Computed values

BaMnO6SrTe (F-43m) | HSE12s (remark: not the ground state; doubtful: the cell and its end members may not have kept one structure) | formation energy referenced to the Fm-3m phases of Ba2MnTeO6 and Sr2MnTeO6 5.900 meV atom⁻¹